Simulation summary

ReMoS2Se2 (P-6m2, No. 187), +1.5% uniaxial strain along [11-20], other dimensions held by PBE+D3(BJ) → density of states within about 0.2 eV of the Fermi level 0.420 states/eV per atom, energy relative to the unstrained cell 2.038 meV/atom, uniaxial stress, positive in tension 2.546 GPa
InGa7Se7S (P3m1), +1% uniaxial strain along [11-20] by PBE0@PBE → calculated smallest direct gap 2.015 eV
WTi6Sc (P-6m2, No. 187) by PET-OMAD-S (machine-learned potential) → volume 17 Å³/atom
Pb2Ti2P3Cl3 (P-6m2) by GGA-PBE → volume 21 Å³/atom
ZnCdGeO4 (Imma, No. 74), +1.5% biaxial strain in the (010) plane by GGA-PBEsol → calculated smallest direct gap 0.918 eV
AlScO3 (R32, No. 155), -1.5% biaxial strain in the (11-20) plane by GGA-PBEsol (remark: doubtful) → mean electron effective mass 1.74 m_e
wurtzite AlN (P63mc), -0.75% uniaxial strain along [11-20] by HSE06@PBE → calculated smallest direct gap 5.596 eV; vs experiment: unstrained AlN (adamantine, P63mc): band gap 6.2 eV (300 K)
CrTiHfN3 (P3m1) by MACE-MPA-0 (machine-learned potential) → volume 10 Å³/atom
AlTlLi2 (Fm-3m, No. 225) by PET-MAD-S 1.6 (machine-learned potential) (remark: without LO-TO splitting) → highest zone-center phonon frequency 337 cm-1
GeSi7C8 (R3m, No. 160), +1.6% biaxial strain in the (0001) plane by GFN1-xTB (tight binding) → hole mass (harmonic mean over directions) 0.986 m_e
NbPF (P-6m2, No. 187) by PBE+D3(BJ) → density of states within about 0.2 eV of the Fermi level 0.427 states/eV per atom
Zr5Hf3Si8 (Pm, No. 6) by rVV10 (remark: doubtful: it includes the strain energy of another functional's geometry) → formation energy -0.8 eV/atom